formula & space group & system & theory & remark & result \\
\hline
amorphous phase of InGaZnO$_{4}$ (3 K/ps quench) & - & O atom (bonded to 1 In, 1 Ga and 1 Zn; 3.20 Å from the defect) at interstitial H (charge +1; as a hydroxyl; nearest metals Ga at 2.3 Å, Ga at 2.6 Å, In at 2.8 Å, In at 3.1 Å and In at 3.1 Å) & LAK on r²SCAN geometries & such values missed their lab check; a learned potential made the glass & electric quadrupole coupling constant C_Q of the O-17 nucleus 4.15 MHz \\
hydroxylated (001) face of anatase-phase TiO$_{2}$ bearing 4.7 terminal OH groups per square nanometer & - & Cl atom (in Cl2HOTi; bonded to Ti; one of 2 alike) of the adsorbed product of the step O-TiCl3* + H2O → O-TiCl2(OH)* + HCl (earlier: TiCl4 binds at O-H and loses Cl as HCl), coverage 0.78 per nm² & HSE06 ΔSCF on r²SCAN+rVV10 geometries & its lab check passed, but had no case like this; the real surface's full reconstruction is left out; the product may have lower forms & Cl 2p3/2 core ionization energy (relative to the vacuum level of the surface with no adsorbate, calibrated using one experimental peak) 204.21 eV \\
CH2C(O)O adsorbed on Mo(111) & - & - & optB88-vdW//rev-vdW-DF2 & the same calculation in rev-vdW-DF2 missed its lab check & formation energy relative to CH$_{4}$(g), H$_{2}$O(g) and H$_{2}$(g) 0.06 eV \\
polar orthorhombic ZrO$_{2}$ & - & As$_\text{i}$ & DD-RSH-CAM & a lower state may be missing; this method missed its lab check & transition level ε(3+/+) measured from the VBM 3.95 eV; transition level ε(3+/+) measured down from the CBM 2.52 eV \\
amorphous Al2O3 with 7.2 F per nm² & - & aniline adsorbed, 1.11 nm² cell & transition-state theory on optB88-vdW//r²SCAN+rVV10 & not checked against measurements; includes a rearrangement of the surface; one patch of a glass that a learned potential made; the slab has a lower form & Arrhenius activation energy of molecular desorption at 250 °C 1.95 eV; log10 of the rate coefficient for molecular desorption in s⁻¹ at 150 °C -5.1; log10 of the rate coefficient for molecular desorption in s⁻¹ at 250 °C -0.6; log10 of the rate coefficient for molecular desorption in s⁻¹ at 350 °C 2.4; log10 of the rate coefficient for molecular desorption in s⁻¹ at 450 °C 4.6 \\
clean (110) surface of tungsten & - & O atom (in C8H8O2Ru; bonded to C, and to W of the surface; one of 2 alike) of reacted tricarbonyl(1,3-cyclohexadiene)ruthenium (split into C8H8O2Ru (on W) and CO (on W)), coverage 0.88 per nm² & PBEsol ΔSCF on r²SCAN+rVV10 geometries & not checked against measurements; other products may be lower & core-level O 1s binding-energy shift (relative to O bonded to C in gaseous Ru(chd)(CO)3, after adding the adsorbate-free surface's work function) -3.37 eV \\
bare ruthenium(0001) & - & reaction Ru(C6H6)(chd) → C12H13Ru* + H* (by C-H scission; Ru(C6H6)(chd) = (benzene)(1,3-cyclohexadiene)ruthenium) at a full inhibitor layer of bis(dimethylamino)dimethylsilane (bound by SiMe2(NMe2)2 → SiC6H17N2* + ½ H2; 1.9 per nm²), less one molecule per cell,, 1.57 nm² cell & r²SCAN+rVV10 & not checked against measurements; a higher saddle may lie on the way & saddle-point energy relative to the isolated reactants -1.85 eV; ΔE‡ (from the adsorbed state) 0.20 eV; ΔE$_{TS}$ = E$_{TS}$(with inhibitor) − E$_{TS}$(without inhibitor), best site on each surface 1.27 eV \\
a-InGaZnO (In:Ga:Zn = 1:3:2) & - & Ga atom (neighbours O at 1.81, 1.83, 1.87 and 1.90 Å; nearest metal Zn at 3.04 Å; 4.14 Å from the defect) at an O vacancy (charge +1; the missing O was bonded to 1 In, 1 Ga and 1 Zn; nearest metals Ga at 1.7 Å, Zn at 2.0 Å, In at 2.5 Å, Ga at 3.1 Å and In at 3.4 Å) & HSE06 on r²SCAN geometries & not checked against measurements; a learned potential made the glass; this method's Ga and In couplings were 30 to 70% too small in two measured radicals; the isotropic part lacks core polarization; this form is never the stable one in HSE06 & a$_{iso}$ for ⁶⁹Ga 50.7 MHz; principal value of A(⁶⁹Ga) with the smallest magnitude 46.8 MHz; intermediate-magnitude ⁶⁹Ga A-tensor principal component 47.0 MHz; ⁶⁹Ga hyperfine principal value (largest in magnitude) 58.2 MHz \\
amorphous HfO$_{2}$ with 6.7×10¹⁴ OH/cm² & - & reaction Hf(NEtMe)4 → HfC12H32N4(H)* (in which the surface's O-H bond parts, with what it took from the surface in brackets; Hf(NEtMe)4 = tetrakis(ethylmethylamido)hafnium) at a full inhibitor layer of acetylacetone (enol) (bound by Hacac + OH* → C5H7O2* + H2O; 3.3 per nm²), less one molecule per cell,, 1.19 nm² cell, gas at 10 Pa & transition-state theory on HSE06-D3(BJ)//r²SCAN+rVV10 & not checked against measurements; crowded by its periodic images; one patch of a glass that a learned potential made; with estimated vibrations & log10 of the rate constant from the adsorbed state in s⁻¹ at 250 °C -1.3 \\
an extra F atom in amorphous Ti35Al15N50 & - & mean over cells & r²SCAN on a learned potential's geometries & a learned potential made the glass; too high, as those sites weren't relaxed in DFT & median energy of its other sites above the most stable 2.07 eV \\
AlH3(N(CH3)3) adsorbed on Ir(111) precovered with 11.6 Al per nm² & - & 1.03 nm² cell & RPBE//rev-vdW-DF2 & the same calculation in rev-vdW-DF2 missed its lab check on clean surfaces; the surface itself rearranges; an adsorbed state may be short-lived; it may split as it lands; the search may have missed a lower arrangement of the layer & adsorption energy relative to that on the clean surface (positive = destabilized) 2.77 eV \\
wurtzite AlN with 8.33% Zn and 8.33% Si on the cation sublattice & - & (0001) film at -1% biaxial strain, one quasi-random Al40Zn4Si4N48 cell & GGA-PBEsol & not checked against measurements & a 3.078 angstrom; c lattice parameter 5.027 angstrom \\
amorphous SiO$_{2}$ with 4.1×10¹⁴ OH/cm² & - & reaction O-H* + Hf(NMe2)4 → O-Hf(NMe2)3* + HNMe2 (Hf(NMe2)4 = tetrakis(dimethylamido)hafnium) at a full inhibitor layer of 2,2,6,6-tetramethyl-3,5-heptanedione (enol) (bound by Hthd + OH* → C11H19O2* + H2O; 1.4 per nm²), 1.45 nm² cell & r²SCAN+rVV10 & not checked against measurements; one patch of a glass that a learned potential made; the reference layer relaxed to a lower form; the slab has a lower form & reaction energy from the separated reactants to the adsorbed products -0.60 eV; ΔE$_{r}$ for non-interacting reactants going to non-interacting products -0.61 eV \\
H-Si(110) surface with each top Si atom singly terminated & - & etch step (*Si)(*SiH)2SiH + H2O(g) + H2O(g) → (*Si)(*SiH)SiH(OH) + *SiH2 + H2O(g) (H2O breaking the Si-Si chain bond, with a second H2O as the proton's relay), 1.25 nm² cell & rev-vdW-DF2//r²SCAN+rVV10 & not checked against measurements & combined adsorption energy E$_{ads}$ of both molecules in the pre-reaction complex (negative if favourable) -0.49 eV; ΣE(isolated products) − ΣE(isolated reactants) 0.28 eV; reaction energy ΔE$_{r}$ (free reactants to adsorbed products, desorption excluded) -0.05 eV; E$_{des}$ of the gaseous product 0.33 eV \\
rock salt GaN with Sc on 8.33% of the cation sites & - & stress-free, one quasi-random Ga44Sc4N48 cell & HSE06 on r²SCAN+rVV10 geometries & the same calculation in r2SCAN+rVV10 missed its lab check & energy referenced to the wurtzite polymorph 801.4 meV per formula unit \\
gaseous Mo(allyl)(CO)2 & - & name: (allyl)dicarbonylmolybdenum & ωB97M-V//ωB97X-D3(BJ) & a ground state's spin is unsure & E$_{el}$(quartet) − E$_{el}$(doublet) 0.07 eV \\
the reaction SiHF2* → SiF2* + H* on Co/Si-terminated CoSi2(110) & - & - & RPBE//rev-vdW-DF2 & - & transition-state energy relative to the adsorbed reactant 0.12 eV \\
zinc-blende AlAs & F$\bar{4}$3m & Be$_\text{Al}$, charge -1, no free-carrier scattering, 1e20 defects/cm³ & PBEsol (partly with r²SCAN force constants) + T-matrix and Boltzmann transport & the same calculation in r2SCAN missed its lab check on dopants that give free carriers; the defect's scattering is probably a little low & mean phonon-defect scattering rate τ⁻¹ at 0.5 THz from the force-constant perturbation V$_{K}$ alone 0.00078 ns⁻¹; mean phonon-defect scattering rate τ⁻¹ at 1 THz from the force-constant perturbation V$_{K}$ alone 0.021 ns⁻¹; mean phonon-defect scattering rate τ⁻¹ at 1.5 THz from the force-constant perturbation V$_{K}$ alone 0.19 ns⁻¹; mean phonon-defect scattering rate τ⁻¹ at 2 THz from the force-constant perturbation V$_{K}$ alone 1.3 ns⁻¹; mean phonon-defect scattering rate τ⁻¹ at 3 THz from the force-constant perturbation V$_{K}$ alone 16 ns⁻¹; mean phonon-defect scattering rate τ⁻¹ at 4 THz from the force-constant perturbation V$_{K}$ alone 6.0 ns⁻¹ \\
H-containing amorphous SiOCN (11 at.% H, simulated as Si$_{40}$O$_{40}$N$_{18}$C$_{10}$H$_{14}$) & - & reaction Si-O + H2 → Si-H + H-O of one molecule with one Si-O bond, at one 1.66 Å bond picked for a low product, with the attacked Si bonded to 2 O, 1 N and 1 C, and the leaving O to 2 Si at an angle of 172° to the bond & rev-vdW-DF2 on r²SCAN+rVV10 geometries & the same calculation in r2SCAN+rVV10 missed its lab check on reaction energies; the glass is a bond-switching model & ΔE$_{r}$ with respect to the isolated gas molecule and the empty glass host (exothermic if < 0) 0.19 eV \\
the gas-phase reaction Te(NEtMe)2 + H2O → Te(NEtMe)(OH) + HNEtMe & - & - & ωB97M-V//PBE0-D3(BJ) & not checked against measurements & heat of reaction at 298 K (ΔH, negative if exothermic) 1.6 kJ/mol; ΔG (298 K, 1 bar) -11 kJ/mol; ΔG (500 K, 1 bar) -20 kJ/mol; ΔG (700 K, 1 bar) -30 kJ/mol \\
MoO(NH$_{2}$)Cl$_{4}$* → MoOCl$_{4}$* + NH$_{2}$* on the Mo/N-terminated β-Mo$_{2}$N(001) surface & - & - & r²SCAN+rVV10//rev-vdW-DF2 & this method puts whole depositions too far uphill; may include the slab's own magnetism & ΔE$_{rxn}$ (species adsorbed separately) -1.58 eV \\
Al in place of one Sc atom 0.2 Å below the Al/Sc-terminated Al3Sc(111) surface & - & - & RPBE on rescaled rev-vdW-DF2 geometries & the same calculation in rev-vdW-DF2 missed its lab check on pure metals & ΔE$_{sub}$ (Al from Al(s), Sc to Sc(s)) 1.69 eV; energy of the impurity at this site relative to the same kind of site 4.9 Å deep (negative means more stable here) -0.77 eV \\
unsupported ($\bar{1}$01) nanosheet comprising 8 cationic layers of m-Hf$_{0.5}$Zr$_{0.5}$O$_{2}$ (P21/c) & - & Hf and Zr in alternate planes, in-plane lattice relaxed, with areas as cut, bare & one-shot HSE06 on r²SCAN+rVV10 orbitals and geometries & this method missed its lab check; the k-mesh can miss a band edge & mean bulk-based ionization potential (IP) of the top and bottom surfaces 7.58 eV \\
OH/H-terminated Ge(100)-(2×1) (one of each per dimer, all OH on the same side of the dimer row) & - & band of the rock of CH3 bonded to N (the lower in wavenumber of 2 such; 3 modes per cell) at the reacting site after the step O-H* + Hf(NEtMe)4 → O-Hf(NEtMe)3* + HNEtMe, 1.3 nm² cell & rev-vdW-DF2 & the product may have lower forms & intensity-weighted band center in the harmonic approximation 1090 1/cm \\